WC predicts that a substitutional S impurity at the Cl site in monoclinic Tl₃ClBr₂ (#12) (1/5 substitution) (remark: doubtful: it includes the strain energy of another functional's geometry) has a substitution energy E_sub of 2.04 eV.
v2-sregTM predicts that a neutral Pd vacancy (site 4 of 5) in orthorhombic Pd₁₀CaBa (#47) (calculated in a cell of 24 atoms) has a density of states N(E) averaged over approximately EF ± 0.4 eV of 0.883 states/eV per atom.
PBEsol gives a substitutional Ag impurity at the Cd site in tetragonal Cd₂OSe (#122) (1/16 substitution) a net spin magnetisation per cell of 0.936 μB and a maximum spin magnetic moment on a single atom of 0.184 μB.
PBEsol predicts that a neutral Rh-on-Pt antisite in MoRh4Pt4 (I4/mmm) (27-atom cell) has a density of states N(E) averaged over approximately EF ± 0.4 eV of 0.961 states/eV per atom.